DFT results

Within rev-vdW-DF2, the band of the bend of OH bonded to Si (mixed with the bend of CH bonded to two C and Hf; the higher in wavenumber of 2 such; one mode per cell) at the reacting site after the step O-H* + Hf(MeCp)2Me(OMe) → O-Hf(MeCp)2(OMe)* + CH4 on α-cristobalite SiO2(101) surface with 4.9 single silanol groups per nm² (1.6 nm² cell) (remark: such values missed their lab check in r2SCAN+rVV10; the product may have lower forms) is found to have a harmonic frequency of 1042 1/cm.
The F-In pair (F(i)–In(Si)) in diamond cubic Si (Fd-3m) (charge 0, C1 but nearly Cs symmetry, local vibrational mode: the only one, mainly a stretch of Si-F) was studied in PBEsol at r2SCAN's lattice, where its harmonic vibrational frequency (64-site supercell, single k-point) equals 694 1/cm.